DFT (PBE) run on Ru, (001) slab, with a thickness of about 10 Å finished: length of lattice vector a = 2.693 Å, average nearest-neighbour interatomic distance = 2.634 Å, thickness between the outermost atoms = 7.447 Å
DFT (PBEsol) run on HfZr₂CN₂ in P3̄m1 finished: length of lattice vector a = 3.240 Å, unit-cell edge length c = 7.916 Å
DFT (PBEsol) run on TaNb₂C₃ in P3̄m1, Mo substitutional on Nb (MoNb), sublattice concentration 1/8 finished: length of lattice vector a = 3.138 Å, unit-cell edge length c = 7.688 Å, mean dopant-site bond length (CN = 6) = 2.217 Å, atomic volume change ΔΩ/Ω_0 = -0.623 %
DFT (r2SCAN) run on MgCd2ZnS4 in P3m1 finished: length of lattice vector a = 4.029 Å, unit-cell edge length c = 13.22 Å
DFT (r2SCAN) run on CSi₃ in P3m1 finished: length of lattice vector a = 3.405 Å, unit-cell edge length c = 5.863 Å, density = 2.715 g/cm^3, average nearest-neighbour interatomic distance = 2.027 Å, minimum distance between any two atoms = 1.919 Å
DFT (PBEsol) run on RuAl in P4/mmm, Ga substitutional on Al (GaAl), -2.4% biaxial strain in the (001) plane, 1/16 doping finished: length of lattice vector a = 2.905 Å, unit-cell edge length c = 3.052 Å, mean dopant-site bond length (CN = 8) = 2.553 Å, atomic volume change ΔΩ/Ω_0 = 0.058 %
DFT (PBE) run on TiTaSi₂ in Immm finished: length of lattice vector a = 3.576 Å, b-axis lattice constant = 4.556 Å, unit-cell edge length c = 7.526 Å, density = 7.721 g/cm^3, average nearest-neighbour interatomic distance = 2.582 Å, minimum distance between any two atoms = 2.569 Å
DFT (PBEsol) run on B20 NiSi in P2₁3, Ge substitutional on Si (GeSi), dopant: Ge, 6.25% finished: length of lattice vector a = 4.482 Å, mean dopant-site bond length (CN = 7) = 2.456 Å, atomic volume change ΔΩ/Ω_0 = 0.835 %